Computed values

We ran PBEsol on a N dopant on an O site in Hf2O6Th [P-31m] (16.7% N) and found that its net magnetic moment of the simulation cell (spin only) is 1 Bohr magnetons and its largest local magnetic moment (spin contribution) is 0.595 Bohr magnetons.

We ran RPBE on the neutral As self-interstitial in chalcopyrite As2MgSn [I-42d] (32-atom cell) (remark: doubtful) and found that its net magnetic moment of the simulation cell (spin only) is 0.459 Bohr magnetons and its largest local magnetic moment (spin contribution) is 0.116 Bohr magnetons.

When the neutral Na self-interstitial in sodium cuprate(III) (NaCuO2) [Cmcm] (32-atom cell) is calculated with PBEsol (remark: doubtful), the net magnetic moment of the simulation cell (spin only) is 0.109 Bohr magnetons and the largest local magnetic moment (spin contribution) is 0.014 Bohr magnetons.

When a Sb dopant on a Ti site (3-fold site) in NBT (NaBiTi2O6) [R3] (1 in 8) is calculated with BLYP, the net magnetic moment of the simulation cell (spin only) is 0.923 Bohr magnetons and the largest local magnetic moment (spin contribution) is 0.181 Bohr magnetons.

When a neutral Al vacancy in AlBN2 [R3m] (28-atom cell) is calculated with rSCAN, the net magnetic moment of the simulation cell (spin only) is 3 Bohr magnetons and the largest local magnetic moment (spin contribution) is 0.336 Bohr magnetons.

When a Mn dopant on a Cu site in delafossite copper(I) aluminate [R-3m] (1 in 7) is calculated with PBE+U, the net magnetic moment of the simulation cell (spin only) is 4 Bohr magnetons and the largest local magnetic moment (spin contribution) is 4.204 Bohr magnetons.

When a neutral P vacancy (site 1 of 2) in Al5P4As [Cm] (30-atom cell) is calculated with PBEsol (remark: doubtful: it relaxed to a cell whose proportions differ from the given one's by over 8%), the net magnetic moment of the simulation cell (spin only) is 0.998 Bohr magnetons and the largest local magnetic moment (spin contribution) is 0.048 Bohr magnetons.

We ran r²SCAN+rVV10 on a neutral Ge vacancy in zinc-blende SiGe [F-43m] (54-atom cell) (remark: doubtful) and found that its net magnetic moment of the simulation cell (spin only) is 0.238 Bohr magnetons and its largest local magnetic moment (spin contribution) is 0.018 Bohr magnetons.